First-principles data

AgBaSn(100) (P4/nmm, tetragonal), 4.9 Å thick film by PBEsol+SOC => work function φ 2.8 eV